r2SCAN predicts that Na3V5O12 (space group C2/c) has a formation energy of -2.54 eV per atom.